Calculations on the (100) surface of BaCaZn in I4mm (13.5 Å film) with LDA yield a density of states N(E) averaged over approximately E<sub>F</sub> ± 0.2 eV of 0.826 states/eV per atom.
With WC, we obtain for CsNaSb in I4/mmm, No. 139 a density of states N(E) averaged over approximately E<sub>F</sub> ± 0.2 eV of 0.187 states/eV per atom.
Calculations on TbAu2Si2 (100) in I4/mmm (film thickness 6.4 Å) with HSE06 yield a density of states N(E) averaged over approximately E<sub>F</sub> ± 0.2 eV of 0.360 states/eV per atom, a spin polarization near E<sub>F</sub> of -5.18 % and a maximum site-projected spin moment of 6.153 Bohr magnetons.
With r²SCAN, we obtain for a (10-10)-oriented surface of Ca<sub>2</sub>LaGa<sub>6</sub> in P6/mmm, No. 191 (19.1 Å slab) a density of states N(E) averaged over approximately E<sub>F</sub> ± 0.2 eV of 0.621 states/eV per atom.
Calculations on a (001)-oriented surface of Rh<sub>3</sub>Ni<sub>2</sub>CuAl<sub>6</sub> in C2/m, No. 12 (6.2 Å slab) with PBEsol (remark: doubtful) yield a density of states N(E) averaged over approximately E<sub>F</sub> ± 0.2 eV of 0.447 states/eV per atom.
With MS-B86bl, we obtain for Ta<sub>8</sub>Ru in I4/mmm, No. 139 a density of states N(E) averaged over approximately E<sub>F</sub> ± 0.2 eV of 0.988 states/eV per atom.
With r2SCAN+D3(BJ), we obtain for a nanosheet of Cu<sub>2</sub>Sb<sub>2</sub>S<sub>5</sub> in C2/m, No. 12 (2 monolayers) a density of states N(E) averaged over approximately E<sub>F</sub> ± 0.2 eV of 0.541 states/eV per atom.
With PBEsol, we obtain for a (110)-oriented surface of RuCoCuAl in F-43m, No. 216 (8.2 Å slab) a density of states N(E) averaged over approximately E<sub>F</sub> ± 0.2 eV of 1.002 states/eV per atom, a spin polarization near E<sub>F</sub> of -48.42 % and a maximum site-projected spin moment of 1.565 Bohr magnetons.
Calculations on a (11-20)-oriented surface of iron (Fe) in P6/mmm, No. 191 (3.8 Å slab) with r²SCAN yield a density of states N(E) averaged over approximately E<sub>F</sub> ± 0.2 eV of 1.152 states/eV per atom, a spin polarization near E<sub>F</sub> of -74.35 % and a maximum site-projected spin moment of 2.962 Bohr magnetons.
With rev-vdW-DF2, we obtain for a (100)-oriented surface of TaWMo in Fmm2, No. 42 (4.8 Å slab) a density of states N(E) averaged over approximately E<sub>F</sub> ± 0.2 eV of 1.388 states/eV per atom.
Calculations on the (110) surface of Ta2NbMo3 in P4/mmm (4.5 Å film) with PBEsol yield a density of states N(E) averaged over approximately E<sub>F</sub> ± 0.2 eV of 1.284 states/eV per atom.
With r²SCAN, we obtain for a (001) slab of LaRuSn (ca. 10 Å thick, in the ordered crystal's own setting, outermost La sites occupied by Y) a density of states N(E) averaged over approximately E<sub>F</sub> ± 0.2 eV of 0.624 states/eV per atom.
Calculations on a (010)-oriented surface of ScZrGa<sub>4</sub> in Imm2, No. 44 (6.6 Å slab) with PBEsol yield a density of states N(E) averaged over approximately E<sub>F</sub> ± 0.2 eV of 0.609 states/eV per atom.
With PBEsol, we obtain for a (110)-oriented surface of MnFe<sub>2</sub>Co in Pmm2, No. 25 (10.2 Å slab) a density of states N(E) averaged over approximately E<sub>F</sub> ± 0.2 eV of 1.174 states/eV per atom and a maximum site-projected spin moment of 3.372 Bohr magnetons.
Calculations on the (110) surface of MgPtIn in F-43m (13.4 Å film) with r²SCAN yield a density of states N(E) averaged over approximately E<sub>F</sub> ± 0.2 eV of 0.498 states/eV per atom.
With LDA, we obtain for a (100) slab of WPd<sub>3</sub> (approximately 9 Å in thickness, {0001}-oriented in the parent hexagonal frame, gold in place of the outermost palladium) a density of states N(E) averaged over approximately E<sub>F</sub> ± 0.2 eV of 0.783 states/eV per atom.
Calculations on a (101)-oriented surface of NbNi in P4/mmm, No. 123 (13.2 Å slab) with HSE12s yield a density of states N(E) averaged over approximately E<sub>F</sub> ± 0.2 eV of 0.843 states/eV per atom.
Calculations on the (111) surface of L12 TaRh3 in Pm-3m (13.3 Å film) with optPBE-vdW yield a density of states N(E) averaged over approximately E<sub>F</sub> ± 0.2 eV of 0.810 states/eV per atom.
Calculations on a (10-11)-oriented surface of Ti<sub>2</sub>V<sub>2</sub>W<sub>3</sub> in R-3m, No. 166 (11.2 Å slab) with HSE06 yield a density of states N(E) averaged over approximately E<sub>F</sub> ± 0.2 eV of 0.521 states/eV per atom, a spin polarization near E<sub>F</sub> of -23.54 % and a maximum site-projected spin moment of 2.338 Bohr magnetons.
Calculations on a (001)-oriented surface of Ta<sub>5</sub>NbW<sub>6</sub> in Immm, No. 71 (6.8 Å slab) with HSE06 yield a density of states N(E) averaged over approximately E<sub>F</sub> ± 0.2 eV of 0.741 states/eV per atom.
With PBEsol, we obtain for a (0001)-oriented surface of Ni<sub>3</sub>Ge<sub>2</sub> in R-3m, No. 166 (12.2 Å slab) a density of states N(E) averaged over approximately E<sub>F</sub> ± 0.2 eV of 0.615 states/eV per atom.
With r²SCAN, we obtain for a (110)-oriented surface of WPt<sub>3</sub>Cu<sub>2</sub> in P4/mmm, No. 123 (7.8 Å slab) a density of states N(E) averaged over approximately E<sub>F</sub> ± 0.2 eV of 0.640 states/eV per atom.
With PBEsol, we obtain for a (100)-oriented surface of NiAgCu<sub>2</sub> in I4/mmm, No. 139 (5.6 Å slab) (remark: doubtful) a density of states N(E) averaged over approximately E<sub>F</sub> ± 0.2 eV of 0.606 states/eV per atom.
Calculations on a (100)-oriented surface of Nb<sub>3</sub>B<sub>4</sub> in Immm, No. 71 (6.3 Å slab) with HSE06 yield a density of states N(E) averaged over approximately E<sub>F</sub> ± 0.2 eV of 0.286 states/eV per atom.
With PBEsol, we obtain for Mn<sub>2</sub>FePtNi<sub>2</sub> in P4mm, No. 99 a density of states N(E) averaged over approximately E<sub>F</sub> ± 0.2 eV of 0.750 states/eV per atom, a spin polarization near E<sub>F</sub> of -39.95 %, a G<sub>VRH</sub> of 80.08 GPa, an isotropic Young's modulus in the Voigt–Reuss–Hill (VRH) scheme of 210.4 GPa, a single-crystal elastic constant C11 of 300.3 GPa and a single-crystal elastic constant C12 of 82.27 GPa.
Calculations on BaPd<sub>2</sub>SnSb in P4/nmm, No. 129 with PBEsol (remark: doubtful) yield a density of states N(E) averaged over approximately E<sub>F</sub> ± 0.2 eV of 0.488 states/eV per atom.
Calculations on a (010)-oriented surface of EuIrSn<sub>2</sub> in Cmcm, No. 63 (11.0 Å slab) with HISS yield a density of states N(E) averaged over approximately E<sub>F</sub> ± 0.2 eV of 0.310 states/eV per atom, a spin polarization near E<sub>F</sub> of 6.77 % and a maximum site-projected spin moment of 6.993 Bohr magnetons.
Calculations on a sheet of CoSeS in P3m1 (1 layer) with LDA (VWN) yield a density of states N(E) averaged over approximately E<sub>F</sub> ± 0.2 eV of 0.601 states/eV per atom.
Calculations on a (010)-oriented surface of Ni<sub>3</sub>AgSn<sub>3</sub> in Cm, No. 8 (4.1 Å slab) with HISS yield a density of states N(E) averaged over approximately E<sub>F</sub> ± 0.2 eV of 0.440 states/eV per atom.
Calculations on the (11-20) surface of MgB in R-3m (6.2 Å film) with r²SCAN (remark: doubtful) yield a density of states N(E) averaged over approximately E<sub>F</sub> ± 0.2 eV of 0.310 states/eV per atom.
With PBEsol, we obtain for a (10-10)-oriented surface of MgYAl in P6<sub>3</sub>/mmc, No. 194 (13.1 Å slab) a density of states N(E) averaged over approximately E<sub>F</sub> ± 0.2 eV of 0.815 states/eV per atom.
Calculations on a (11-20) slab of HfAgZn (~9 Å thick, outermost Ag replaced by Au) with HSE06 yield a density of states N(E) averaged over approximately E<sub>F</sub> ± 0.2 eV of 0.710 states/eV per atom.